{"compound": "LiFeO₂(112̄0) slab", "space_group": "R3̄m", "system": "8.4 Å film", "method": "DFT-r2SCAN", "D(E) averaged from about 0.2 eV below to about 0.2 eV above E_F [states/eV per atom]": 0.419, "spin polarization P close to the Fermi level [%]": 25.75, "largest atomic spin magnetic moment [μ_B]": 3.602}
{"compound": "TiS2", "space_group": "P-3m1", "method": "DFT (LDA)", "remark": "doubtful: the average over energy may be far from the value at the Fermi level itself, and can even change the other way", "D(E) averaged from about 0.2 eV below to about 0.2 eV above E_F [states/eV per atom]": 0.207}
{"compound": "BeGeAs₂(112̄0) slab", "space_group": "R3m", "system": "5.7 Å film", "method": "RPBE", "D(E) averaged from about 0.2 eV below to about 0.2 eV above E_F [states/eV per atom]": 0.240}
{"compound": "TiSe(001) slab", "space_group": "Pnma", "system": "6.2 Å film", "method": "DFT-PBEsol", "D(E) averaged from about 0.2 eV below to about 0.2 eV above E_F [states/eV per atom]": 1.005}
{"compound": "Ag2NiSn", "space_group": "P4/nmm", "system": "(100) surface, 6.3 Å film", "method": "DFT-PBEsol", "D(E) averaged from about 0.2 eV below to about 0.2 eV above E_F [states/eV per atom]": 0.612}
{"compound": "Ag₂Cu₂Al(112̄0) slab", "space_group": "R3m", "system": "8.4 Å film", "method": "DFT-r2SCAN", "remark": "doubtful", "D(E) averaged from about 0.2 eV below to about 0.2 eV above E_F [states/eV per atom]": 0.337}
{"compound": "FeB-type LaSi", "space_group": "Pnma", "method": "PBE+D3", "D(E) averaged from about 0.2 eV below to about 0.2 eV above E_F [states/eV per atom]": 0.808}
{"compound": "CrFeCoZn(110) slab", "space_group": "F4̄3m", "system": "4.1 Å film", "method": "DFT-PBEsol", "remark": "doubtful", "D(E) averaged from about 0.2 eV below to about 0.2 eV above E_F [states/eV per atom]": 1.207}
{"compound": "HfTaSe₄", "space_group": "P2/m", "system": "two-dimensional structure, 2 layers", "method": "PBE+D3(BJ)", "D(E) averaged from about 0.2 eV below to about 0.2 eV above E_F [states/eV per atom]": 0.387}
{"compound": "WMoN₂(112̄0) slab", "space_group": "P3m1", "system": "8.7 Å film", "method": "DFT-r2SCAN", "D(E) averaged from about 0.2 eV below to about 0.2 eV above E_F [states/eV per atom]": 0.525}
{"compound": "TaC", "system": "thin (110)-oriented layer, about 8 Å thick, with W for the outermost Ta", "method": "PW91", "D(E) averaged from about 0.2 eV below to about 0.2 eV above E_F [states/eV per atom]": 0.569}
{"compound": "Cu", "space_group": "Fm-3m", "system": "(110) surface, 6.3 Å film", "method": "PBEsol+D3(BJ)", "D(E) averaged from about 0.2 eV below to about 0.2 eV above E_F [states/eV per atom]": 0.281}
{"compound": "Ti₂HfCN₂", "space_group": "P3̄m1", "method": "WC", "D(E) averaged from about 0.2 eV below to about 0.2 eV above E_F [states/eV per atom]": 0.318}
{"compound": "Ta2MoSi6", "space_group": "C222", "method": "r²SCAN+rVV10", "D(E) averaged from about 0.2 eV below to about 0.2 eV above E_F [states/eV per atom]": 0.284}
{"compound": "Hf₂Te₃S₃", "space_group": "Pm", "method": "PBE+D3(BJ)", "D(E) averaged from about 0.2 eV below to about 0.2 eV above E_F [states/eV per atom]": 0.210}
{"compound": "NbWMo", "system": "thin (010)-oriented layer, about 9 Å thick (on the ordered crystal's own axes), with Ta for the outermost Mo", "method": "DFT-PBEsol", "D(E) averaged from about 0.2 eV below to about 0.2 eV above E_F [states/eV per atom]": 0.859}
{"compound": "rock-salt HfC(110) slab", "system": "14.5 Å film", "method": "DFT (LDA)", "D(E) averaged from about 0.2 eV below to about 0.2 eV above E_F [states/eV per atom]": 0.315}
{"compound": "HfVN₂(001) slab", "space_group": "Pmmn", "system": "15.3 Å film", "method": "DFT-r2SCAN", "D(E) averaged from about 0.2 eV below to about 0.2 eV above E_F [states/eV per atom]": 0.473}
{"compound": "CdO", "space_group": "Fm-3m", "method": "DFT-PBEsol", "D(E) averaged from about 0.2 eV below to about 0.2 eV above E_F [states/eV per atom]": 0.229, "average v_F [10⁵ m/s]": 2.354}
{"compound": "SnTe₂(001) slab", "space_group": "Pa3̄", "system": "3.7 Å film", "method": "DFT-r2SCAN", "D(E) averaged from about 0.2 eV below to about 0.2 eV above E_F [states/eV per atom]": 0.127}
{"compound": "Cu₂NiSn", "space_group": "P2₁/m", "method": "AM05", "D(E) averaged from about 0.2 eV below to about 0.2 eV above E_F [states/eV per atom]": 0.436}
{"compound": "TaNbC₂(110) slab", "space_group": "P4/mmm", "system": "4.4 Å film", "method": "DFT-PBE", "D(E) averaged from about 0.2 eV below to about 0.2 eV above E_F [states/eV per atom]": 0.350}
{"compound": "fcc Ir", "space_group": "Fm-3m", "system": "(001) surface, 11.5 Å film", "method": "optB86b-vdW", "D(E) averaged from about 0.2 eV below to about 0.2 eV above E_F [states/eV per atom]": 0.945}
{"compound": "MoGeSi", "space_group": "Fdd2", "system": "(010) surface, 11.0 Å film", "method": "DFT (LDA)", "D(E) averaged from about 0.2 eV below to about 0.2 eV above E_F [states/eV per atom]": 0.671}
{"compound": "TiAs₂(010) slab", "space_group": "Pnnm", "system": "3.3 Å film", "method": "DFT-r2SCAN", "remark": "doubtful", "D(E) averaged from about 0.2 eV below to about 0.2 eV above E_F [states/eV per atom]": 0.434}
{"compound": "CoCu₂Ti", "space_group": "P4mm", "method": "DFT-PBEsol", "remark": "doubtful", "D(E) averaged from about 0.2 eV below to about 0.2 eV above E_F [states/eV per atom]": 0.566}
{"compound": "L12 MnZn3", "space_group": "Pm-3m", "system": "(111) surface, 6.6 Å film", "method": "DFT-PBEsol", "remark": "not the ground state", "D(E) averaged from about 0.2 eV below to about 0.2 eV above E_F [states/eV per atom]": 0.570, "largest atomic spin magnetic moment [μ_B]": 3.612}
{"compound": "monoclinic NbTe2", "space_group": "C2/m", "system": "(010) surface, 7.2 Å film", "method": "rev-vdW-DF2", "D(E) averaged from about 0.2 eV below to about 0.2 eV above E_F [states/eV per atom]": 0.579}
{"compound": "rock-salt TiN", "space_group": "Fm-3m", "system": "(001) surface, 19.1 Å film", "method": "rev-vdW-DF2", "D(E) averaged from about 0.2 eV below to about 0.2 eV above E_F [states/eV per atom]": 0.417}
{"compound": "fcc Ti(001) slab", "system": "6.2 Å film", "method": "PW91", "D(E) averaged from about 0.2 eV below to about 0.2 eV above E_F [states/eV per atom]": 2.321}
{"compound": "RuNbO₄(100) slab", "space_group": "Cmmm", "system": "9.7 Å film", "method": "DFT-PBE", "D(E) averaged from about 0.2 eV below to about 0.2 eV above E_F [states/eV per atom]": 0.802}
{"compound": "δ′-Ti2N", "space_group": "I41/amd", "system": "(001) surface, 4.4 Å film", "method": "DFT (LDA)", "D(E) averaged from about 0.2 eV below to about 0.2 eV above E_F [states/eV per atom]": 0.576}